[PBEsol+DMFT] Co8Fe4Si3Ge [Pm-3m]: largest long-lived d-shell local moment in the paramagnetic state = 2.500 Bohr magnetons, largest instantaneous d-shell moment m_inst = 2.708 Bohr magnetons
[PBEsol+DMFT] TaTi₂Ge₆ [C222]: largest long-lived d-shell local moment in the paramagnetic state = 0.089 Bohr magnetons, largest instantaneous d-shell moment m_inst = 1.631 Bohr magnetons, mass enhancement factor = 1.083